Computed values

VPd<sub>3</sub>Pt<sub>2</sub> (space group Cmmm) by r2SCAN meta-GGA => Curie temp. 251 K, mean-field critical temperature 302 K, Curie–Weiss θ 302 K, bandwidth of the spin-wave dispersion 264 meV
Ti2Ni3Si (space group P63/mmc) by r2SCAN meta-GGA => Curie temp. 149 K
Ca<sub>2</sub>CrNi<sub>3</sub>P<sub>4</sub> (space group P-4m2) by r2SCAN meta-GGA => Curie temp. 336 K, spin-wave stiffness constant D 392 meV Å², exchange constant A 2.8 pJ/m
Eu3InO (space group Pm-3m) by r²SCAN+U => Curie temp. 95 K, mean-field critical temperature 143 K, Curie–Weiss θ 143 K, bandwidth of the spin-wave dispersion 20 meV
LaYAgSn (space group F-43m) by r2SCAN meta-GGA => Curie temp. 205 K, mean-field critical temperature 224 K, Curie–Weiss θ 224 K, bandwidth of the spin-wave dispersion 159 meV
Sr<sub>2</sub>TiIrO<sub>6</sub> (space group Fm-3m) by r2SCAN meta-GGA => Curie temp. 163 K, mean-field critical temperature 278 K, Curie–Weiss θ 278 K, bandwidth of the spin-wave dispersion 216 meV
Rb<sub>3</sub>ZrF<sub>8</sub> (space group I-42m) by r2SCAN meta-GGA => Curie temp. 14 K, spin-wave stiffness constant D 103 meV Å², exchange constant A 0.19 pJ/m
silicon hexaboride (SiB<sub>6</sub>) (space group R-3m) by r2SCAN meta-GGA => Curie temp. 30 K, mean-field critical temperature 180 K, Curie–Weiss θ 180 K, bandwidth of the spin-wave dispersion 375 meV